DFT results

## La3AlO (Cmcm), Zr substituting for La (15-fold site), 1 in 18
AM05 results
average DOS within approximately ±0.4 eV of the Fermi level: 0.867 states/eV per atom

## CoNiGe (Pmc21)
r²SCAN results
average DOS within approximately ±0.4 eV of the Fermi level: 0.773 states/eV per atom

## AmOCl (P4/nmm), Br substituting for Cl, 1 in 8
PBEsol results
remark: doubtful
average DOS within approximately ±0.4 eV of the Fermi level: 1.405 states/eV per atom
spin polarization P close to the Fermi level: 100 %

## CaMg14Zr (P4/mmm), neutral O interstitial, 32-atom cell
r²SCAN+rVV10 results
average DOS within approximately ±0.4 eV of the Fermi level: 0.520 states/eV per atom

## HfCuGe2 (P4/nmm)
HSE06 results
average DOS within approximately ±0.4 eV of the Fermi level: 0.305 states/eV per atom

## ordered GaAs0.5Sb0.5 (P21)
r²SCAN results
average DOS within approximately ±0.4 eV of the Fermi level: 0.363 states/eV per atom

## TaW3Se7Te (P3m1)
rVV10 results
average DOS within approximately ±0.4 eV of the Fermi level: 0.275 states/eV per atom

## NiGa5 (I4/mcm), substitutional gold on the nickel site, sublattice concentration 1/4
r²SCAN results
remark: doubtful
average DOS within approximately ±0.4 eV of the Fermi level: 0.209 states/eV per atom

## Zr3TaCr8 (Cm), substitutional molybdenum on the zirconium site (next to 12 Cr, 3 Ta and 1 Zr), sublattice concentration 1/9
MS-B86bl results
average DOS within approximately ±0.4 eV of the Fermi level: 0.776 states/eV per atom

## 4H-NbSe2 (P-6m2), As substituting for Se (site 4 of 4), 1 in 24
rev-vdW-DF2 results
average DOS within approximately ±0.4 eV of the Fermi level: 0.752 states/eV per atom

## BaCaCuAl (R3m), neutral copper vacancy defect, cell size N_atoms = 28
r²SCAN results
average DOS within approximately ±0.4 eV of the Fermi level: 0.891 states/eV per atom

## Ca5InGa2 (I4/mcm), substitutional zinc on the gallium site, 12.5% Zn doping
HSE06 results
average DOS within approximately ±0.4 eV of the Fermi level: 0.561 states/eV per atom

## monteponite (cadmium monoxide), substitutional lutetium on the cadmium site, 25% Lu doping
r²SCAN+rVV10 results
average DOS within approximately ±0.4 eV of the Fermi level: 0.099 states/eV per atom

## Co2PdNi (P-6m2)
HSE06 results
average DOS within approximately ±0.4 eV of the Fermi level: 0.359 states/eV per atom
spin polarization P close to the Fermi level: -33.19 %
maximum site-projected spin moment: 2.209 Bohr magnetons

## tI32-BaGe3, substitutional strontium on the barium site (12-fold site), sublattice concentration 1/8
vdW-DF2 results
average DOS within approximately ±0.4 eV of the Fermi level: 0.436 states/eV per atom

## MoSi2-type Ti2Pd
optB88-vdW results
average DOS within approximately ±0.4 eV of the Fermi level: 0.801 states/eV per atom